{"compound": "gas-phase reaction [MgH2]2 → 2 MgH2", "method": "r2SCAN-D4//PBE0-D3(BJ)", "remark": "not checked against measurements", "ΔH_diss at 298 K [kJ/mol]": 137.4}
{"compound": "gas-phase reaction [Al(SMe)3]2 → 2 Al(SMe)3", "method": "CCSD(T)//PBE0-D3(BJ)", "remark": "not checked against measurements", "ΔH_diss at 298 K [kJ/mol]": 167.8}